trigonal yttrium oxide fluoride, As at the O position | DFT-HSE06 (remark: an unsure finite-size correction; the carriers may be the host's own; a charge may not be stable; the host's gap may be too narrow; not checked against measurements) | transition level ε(7+/5+) measured from the VBM 1.15 eV | transition level ε(7+/5+) measured down from the CBM 5.48 eV
molybdenum [No. 229], (100) cleavage with Te replacing Mo atoms at the fracture plane, tellurium sheet concentration 2.52/nm², equivalent to 1 in every 4 primitive planar cells, neutral supercell, split at an interlayer distance of 1.58 Å | DFT-r2SCAN (remark: not checked against measurements; r2SCAN probably overstates the clean faces' magnetism) | energy per unit cross-sectional area to cleave into two relaxed surfaces 5.34 J/m²
wurtzite gallium mononitride, Ca–Sn complex (Ca_Ga–Sn_Ga), charge +1, spin 1/2, about C1 symmetry, nucleus: Ga with 4 N at 1.93 to 1.95 Å, 4.65 Å from the atom with the most spin | DFT-HSE06 (remark: the isotropic part lacks core polarization) | smallest-magnitude principal value of the ⁶⁹Ga hyperfine tensor -2.38 MHz | middle principal value of A(⁶⁹Ga) by magnitude -11.8 MHz | gallium-69 hyperfine parameter along the principal axis of strongest coupling -12.1 MHz
reaction Ru(hfac)2(CO)2* → Ru(hfac)(CO)2* + hfac* on Ru(0001) precovered with 3.8 NH per nm², 1.59 nm² cell, hfac: hexafluoroacetylacetonate | harmonic transition-state theory on rev-vdW-DF2 (remark: this method missed its lab check on clean surfaces' barriers; DFT didn't follow the whole path; may be too fast, as any rise to the separated fragments isn't counted) | 200 °C forward rate constant, log10(k/s⁻¹) 7.1 | 300 °C forward rate constant, log10(k/s⁻¹) 8.3 | 400 °C forward rate constant, log10(k/s⁻¹) 9.2
C [Fd-3m], Al on C's site next to Al on C's site, charge +1, spin 1/2, about Cs symmetry | r2SCAN on HSE06 geometries | sum of Al atomic spin populations 0.05 electrons | sum of C atomic spin populations 0.95 electrons
gas-phase reaction RuH2Cl2 + H2 → RuH3Cl + HCl | ωB97M-V on a saddle from the learned potential OrbMol-v2 (remark: not checked against measurements; DFT didn't confirm this saddle) | triplet transition-state electronic energy versus separated reactants 173.0 kJ mol⁻¹
Zn2SnO4 [P4122], Na on Zn's site, on the 4a site with 6 O neighbours at a mean 2.12 Å | DD-RSH-CAM (remark: this method missed its lab check on levels) | emission FWHM at 300 K for electron capture in charge state 0 0.72 eV
amorphous InGaZnO4 of low density (4.75 g/cm³), H atom (neighbours In at 1.90 Å (which has 5 O), In at 1.97 Å (3 O); nearest O at 2.65 and 2.88 Å) at an O vacancy holding one H (charge 0; as H on metal; the missing O was bonded to 2 In and 1 Zn; nearest metals In at 1.6 Å, Zn at 2.4 Å, In at 2.4 Å, Ga at 3.0 Å and In at 3.7 Å) | HSE06 on r2SCAN geometries (remark: a learned potential made the glass; it may ionize in a larger cell; this form is never the stable one in HSE06) | site-projected s spin magnetisation (PAW sphere) 0.044 electrons
fluorinated wurtzite ZnO(10-10), with 11.9 F per nm², surface O atom (bonded to Mo of the adsorbate; 1.0 Å above the adsorbate-free surface's top heavy atom) beside reacted MoF6 (split into F5MoO (with O from the slab, on Zn) and F (on Zn)), coverage 0.75 per nm² | HSE06 ΔSCF on r2SCAN+rVV10 geometries (remark: its lab check passed, but had no case like this; the surface is metastable, as it has a lower form; other products may be lower; less sure, as electrons probably drifted into a level that the hole pulls down) | BE(O 1s) relative to E_vac of the surface prior to adsorption (single-line experimental calibration) 538.97 eV | O 1s core-level shift with respect to the substrate line 1.73 eV
In-Ga-O in the amorphous phase (In:Ga at. ratio 1:1), O atom (bonded to 2 In and 2 Ga; 3.90 Å from the defect) at an O vacancy holding two H (charge +2; as one H on metal and a hydroxyl; the missing O was bonded to 2 In and 1 Ga; nearest metals Ga at 1.8 Å, In at 2.3 Å, In at 2.9 Å, In at 3.7 Å and Ga at 3.7 Å) | HSE06 on r2SCAN geometries (remark: such values missed their lab check; a learned potential made the glass) | ¹⁷O C_Q -2.81 MHz
gaseous Zn(NCO), name: (isocyanato)zinc | binary-encounter-Bethe (BEB) theory on G0W0 levels//ωB97X-D3(BJ) (remark: this method missed its lab check) | maximum total electron-impact ionization cross section 7.90 Å²
a Ge vacancy near the interface of SiO2 on relaxed Si0.25Ge0.75(001), 4.7 Å into the Si0.25Ge0.75 from interface 2, at a site bonded to 3 Ge + 1 Si | DFT-HSE06 (remark: one site in one model) | net spin moment of the cell at charge -1 1 Bohr magnetons | minimum Ge–Ge distance across the vacancy (q = -1) 3.21 Å | Hirshfeld spin population of the most spin-polarized atom, Ge, charge state -1 0.41 Bohr magnetons